DFT results

Calculations on the aqueous cleavage of the Si-N bond of Si(NHSiH3)2F-NHSiH3 (a cluster model of silicon nitride) by HO2⁻ (keeping its O-O bond) (3 further explicit waters, etchant at 1 mol/L, associative path) with ωB97M-V/C-PCM//B3LYP-D4 (remark: this method missed its lab check; ωB97M-V's Si-N barriers are far below those from measured etch rates) yield a Gibbs free energy barrier at 25 °C (largest rise from the reactants or any preceding minimum) of 45.7 kJ/mol and a base-10 logarithm of the per-bond Eyring rate in s⁻¹ at 25 °C and an etchant concentration of 1 mol L⁻¹ of 4.8.
With DFT (PBEsol), we obtain for a single Al self-adatom on Al(111) under 1.5% biaxial tension (remark: not checked against measurements) a lowest-barrier direction's hop activation energy of 0.039 eV.
Calculations on polar orthorhombic (Pca21) Hf0.5Zr0.5O2 with Y on 6.25% of the cation sites and compensating vacancies on 1.56% of the O sites ((001) film at 0% biaxial strain, one quasi-random Hf15Zr15Y2O63 cell, lowest unconstrained path found for polarization reversal in 32 formula units) with HSE06 on r²SCAN+rVV10 geometries (remark: not checked against measurements; the path passes a structure below both polar states) yield a ferroelectric switching barrier of 35.2 meV per formula unit.
Calculations on Re_Si in beta-Si3N4 (space group P63/m, hexagonal) (net spin moment: 2 μB for charge -5, 1 μB for charge -6) with DD-r²SCAN (remark: an unsure charge correction; such barriers missed their lab check, and real ones can be far lower) yield a classical e⁻ capture barrier (CCD curve crossing, q_initial = -5) of 0.00 eV and a ΔEb for e⁻ capture (Marcus), initial charge state -5 of 0.00 eV.
Calculations on C_Ge in α-quartz GeO2 (space group P3121, trigonal) with DD-RSH-CAM (remark: this charge state isn't settled) yield a nearest-neighbor C-O distance (charge state +4) of 1.14 Å, a distance of the C atom from the lattice site, charge +4 of 1.34 Å, a nearest-neighbor C-O distance (charge state +3) of 1.25 Å, a distance of the C atom from the lattice site, charge +3 of 0.69 Å, a nearest-neighbor C-O distance (charge state +2) of 1.24 Å and a distance of the C atom from the lattice site, charge +2 of 0.81 Å.
With HSE06 on r²SCAN+rVV10 geometries, we obtain for antipolar orthorhombic (Pbca) HfO2 with La on 6.25% of the cation sites, Y on 6.25% of the cation sites and compensating vacancies on 3.12% of the O sites (stress-free, one quasi-random Hf28La2Y2O62 cell) (remark: not checked against measurements) a calculated electronic band gap (counting any defect levels) of 5.63 eV.
With CCSD(T)//ωB97X-D3(BJ), we obtain for the ionizing electron–MoH(CO)2 collision in the gas phase that yields the MoH(CO) cation, a neutral CO fragment and 2 free electrons (remark: not checked against measurements; some of this molecule's thresholds have a large triples correction) an Eth (thermochemical, 0 K) of 8.76 eV.
With HSE06 ΔSCF on r²SCAN+rVV10 geometries, we obtain for a Hf atom (in C9H24HfN3; bonded to 3 N, and to Ge of the surface) of the adsorbed product of the step Ge-H* + Hf(NEtMe)4 → Ge-Hf(NEtMe)3* + HNEtMe on Ge(100)-(2×1), with one H on each dimer atom (coverage 0.78 per nm²) (remark: not checked against measurements; the product may have lower forms; less sure for a transition metal in a compound) a hafnium 4f7/2 photoemission binding-energy shift ΔEb, referenced to Hf bound to 4 N in tetrakis(ethylmethylamino)hafnium gas of -0.22 eV.
With HSE06 hybrid DFT, we obtain for the (Hf_Zr + V_Zr) complex in monoclinic ZrO2 (space group P21/c, monoclinic) (most stable configuration on the diffusion path) (remark: a rival form or path lies close; not checked against measurements) an Ω_rel for q = -4 with EF at the valence-band maximum of 7.2 Å^3 and a relaxation volume for q = -4, EF at the CBM of 9.4 Å^3.
Calculations on a Zn atom (bonded to 4 O; 3.28 Å from the defect) at an O vacancy (charge +2; the missing O was bonded to 3 In and 1 Zn; nearest metals In at 1.8 Å, Zn at 2.2 Å, In at 2.4 Å, In at 2.6 Å and Zn at 3.3 Å) in InGaZnO4 (amorphous, quench rate = 270 K/ps) with r2SCAN meta-GGA (remark: such values missed their lab check; a learned potential made the glass; includes a lasting rearrangement of the glass) yield a ⁶⁷Zn quadrupole coupling C_Q (eQV_zz/h) of 16.2 MHz and an electric-field-gradient (EFG) asymmetry η of 0.30.
With transition-state theory on ωB97M-V//r²SCAN+rVV10 with a CCSD(T) cluster correction, we obtain for the etch step (*O)2SiF2 + H2O(g) → (*O)SiF2(OH) + *OH (H2O breaking the Si-O back bond) on α-quartz SiO2(0001) with 9.7 geminal silanols per nm² (1.44 nm² cell) (remark: r2SCAN+rVV10 missed its lab check on barriers) a log10 of the rate of passing over the activation barrier in s⁻¹ per available site, gas reactant at 1 Torr, 250 °C of -7.0, a log10 of the rate of passing over the activation barrier in s⁻¹ per available site, gas reactant at 1 Torr, 600 °C of -3.4, a log10 k (k in s⁻¹) at 25 °C, starting from the adsorbed state of -14.0, a log10 k (k in s⁻¹) at 250 °C, starting from the adsorbed state of -3.1 and a log10 k (k in s⁻¹) at 600 °C, starting from the adsorbed state of 2.7.
Calculations on the gas-phase dissociative electron attachment e⁻ + W(CO)4(CNMe) → W(CO)4 + CNMe⁻ (as loosely held pieces) (CNMe: methyl isocyanide) with r²SCAN-D4//ωB97X-D3(BJ) (remark: not checked against measurements) yield an Eth (thermochemical, 0 K) of 2.37 eV.
Calculations on an O atom (bonded to 2 In and 1 Zn; to 3 In and 1 Zn without the defect; 2.57 Å from the defect) at an O vacancy holding one H (charge -1; as H on metal; the missing O was bonded to 1 In, 1 Ga and 2 Zn; nearest metals Ga at 1.7 Å, Zn at 2.1 Å, In at 2.5 Å, Zn at 2.9 Å and Zn at 3.5 Å) in amorphous 4:2:3 indium-gallium-zinc oxide with LAK on r²SCAN geometries (remark: such values missed their lab check; a learned potential made the glass; it may ionize in a larger cell; metals trap two of the electrons, and in HSE06 such forms are almost never as stable as charge +1) yield a C_Q (e²qQ/h) of ¹⁷O of 4.13 MHz.
Calculations on a single gas-phase pair of neutral Rh and Pd atoms (lowest electronic state found, relative to the separated-atom limit) with scalar-relativistic PBE0 (remark: not checked against measurements) yield an interaction energy ΔE_int at 1.4 Å of 30.85 eV, an interaction energy ΔE_int at 1.5 Å of 18.90 eV, an interaction energy ΔE_int at 1.6 Å of 11.17 eV, an interaction energy ΔE_int at 1.8 Å of 2.939 eV, an interaction energy ΔE_int at 2 Å of -0.061 eV and an interaction energy ΔE_int at 2.2 Å of -0.872 eV.
With r²SCAN+rVV10, we obtain for a single Rh atom adsorbed on clean TiN(111) with Ti as the outermost layer (remark: this method missed its lab check on barriers; the program warned about an electronic state; the slab's magnetism may be an artefact) a lowest-barrier direction's hop activation energy of 0.214 eV.
Calculations on an O atom (bonded to 4 In at 2.10 to 2.46 Å) in a-In-Zn-O (cation ratio In:Zn = 5:1) (defect-free, melt-quenched sample 2) with r²SCAN with semicore states (remark: such values missed their lab check; a learned potential made the glass) yield a C_Q (e²qQ/h) of ¹⁷O of -1.85 MHz.
With r²SCAN+rVV10, we obtain for perovskite BaTiO3 with 3 Zr for Ti in 8 formula units (one quasi-random cell, stress-free) (remark: not checked against measurements) a total energy minus the combined energy of 0.625 BaTiO3 and 0.375 BaZrO3, each in the perovskite structure of 28.9 meV per formula unit.
Calculations on a Zn atom (bonded to 5 O; to 4 O without the defect; 2.64 Å from the defect) at interstitial H (charge +1; as a hydroxyl; nearest metals Zn at 2.5 Å, In at 2.6 Å, In at 2.6 Å, Zn at 2.6 Å and Zn at 2.9 Å) in a-In-Zn-O (cation ratio In:Zn = 1:1) with r2SCAN meta-GGA (remark: such values missed their lab check; a learned potential made the glass; includes a lasting rearrangement of the glass) yield a ⁶⁷Zn quadrupole coupling C_Q (eQV_zz/h) of 14.6 MHz and an electric-field-gradient (EFG) asymmetry η of 0.23.
With r²SCAN (VASP), we obtain for Bi on Si's site at the coherent twin boundary on (111) in Si (space group Fd-3m) (charge 0, with its carrier, as in a heavily doped crystal) a Bader charge on Bi at the site closest to the fault plane of -0.2 e, a d_min(Bi–Si) at the site closest to the fault plane of 2.627 Å, an off-center displacement of Bi at the site closest to the fault plane of 0.00 Å, a Bader charge of Bi far from the fault of -0.2 e, a minimum Bi–Si distance far from the fault plane of 2.628 Å and an off-center displacement of Bi far from the fault of 0.00 Å.
With B2GP-PLYP-D3(BJ)//ωB97X-D3(BJ), we obtain for the gas-phase electron–GaCl2(NC4H8) collision process yielding the GaCl(NC4H8)⁺ fragment ion, a neutral Cl atom and 2 free electrons (ligand: pyrrolidino) (remark: not checked against measurements) an Eth (thermochemical, 0 K) of 11.31 eV.
Calculations on the reaction SiH3I* → SiH3* + I* on Si-terminated PtSi(011) (axes b < a < c) with RPBE//rev-vdW-DF2 (remark: the reactant is unbound in this method, so this means little) yield a transition-state energy relative to the adsorbed reactant of 0.26 eV.
With DFT-LDA, we obtain for rutile TiO2 with 1 Pb for Ti and 1 O vacancy in 8 formula units (lowest arrangement found, stress-free, space group Cm, the ideal rutile cell's axes a ≤ b) (remark: the same calculation in PBEsol on the r2SCAN+rVV10 structure missed its lab check; the rutile cell is partly reconstructed) a high-frequency dielectric constant along a of 6.82, a b-axis optical permittivity of 6.82 and an ε^∞_cc of 7.47.
With rev-vdW-DF2, we obtain for adsorbed SiF + adsorbed H → adsorbed HF + adsorbed Si over Mo(111) (remark: not checked against measurements) a reaction energy for separately adsorbed reactants and products of 1.03 eV.
With r²SCAN+rVV10, we obtain for a free-standing (110) film of 8 cation layers cut from polar orthorhombic (Pca21) Hf0.5Zr0.5O2 (polar axis c, Hf and Zr in alternate planes, 1×2 cell, bare) (remark: not checked against measurements) a surface stress σs parallel to the 5.06 Å side of the cell (+ tensile, − compressive) of -2.60 N/m, a surface stress τ transverse to the 5.06 Å unit-cell edge (τ > 0 tensile) of 0.72 N/m and a magnitude of the surface stress fxy (x along the 5.06 Å cell edge) of 0.00 N/m.